rVV10 predicts that rhombohedral GeSc₂Te₄ (R3m, no. 160) has a volume of 30.5 Å³ per atom.
PET-OMat-S (machine-learned potential) predicts that hexagonal In₂Ti₆P (P6̄2m, no. 189) (remark: without LO-TO splitting) has a highest zone-center phonon frequency of 425 cm⁻¹.
r2SCAN-L predicts that tetragonal Hf₄ScN₄ (I4/m, no. 87) has a volume of 12.9 Å³ per atom.
PBEsol gives InGa3PSb2As (Pmm2) (remark: without LO-TO splitting) a highest zone-center phonon frequency of 309 cm⁻¹.
PET-OMat-S (machine-learned potential) gives MoPt5 (Cmmm) (on the lattice of FePt5) (remark: without LO-TO splitting) a highest zone-center phonon frequency of 197 cm⁻¹.
PBEsol predicts that monoclinic BaLiBO₃ (C2/m, no. 12) has a shear modulus (Hill average) of 19.32 GPa, a Young's modulus (Hill average) of 53.31 GPa, a Poisson's ratio (Hill average) of 0.380, a longitudinal speed of sound in a polycrystal of 4.634 km/s and a transverse speed of sound in a polycrystal of 2.040 km/s.
PET-OMat-S (machine-learned potential) gives rhombohedral Mg₂SeTe (R3̄m, no. 166) (uniaxial strain ∥ [11̄00]: -0.5%) a lowest optical phonon at the zone centre (negative if imaginary) of 71.05 cm⁻¹, a mean lattice thermal conductivity at 300 K of 2.218 W/(m K), a lattice thermal conductivity across the c axis at 300 K of 2.125 W/(m K), a lattice thermal conductivity along the c axis at 300 K of 2.402 W/(m K) and a mean lattice thermal conductivity at 300 K with a single isotope of each element of 2.240 W/(m K).
RS-DDH predicts that monoclinic InGaBAlP₄ (Pm, no. 6) (uniaxial strain ∥ [001]: -2.4%) has a calculated band gap of 1.17 eV.
r2SCAN+rVV10 gives HfNi6Sn (P-6m2) a volume of 12.4 Å³ per atom.
N12 gives AgMnInS3 (P1) (+2% biaxial strain in the (001) plane) a volume of 22.8 Å³ per atom.
PET-OMAD-S (machine-learned potential) gives rhombohedral TlLaNa₂I₆ (R3, no. 146) (at 3 GPa) a volume of 35.4 Å³ per atom.
r2SCAN+SOC predicts that tetragonal CuPd₃ (P4/mmm, no. 123) has a density of states within about 0.4 eV of the Fermi level of 1.307 states/eV per atom.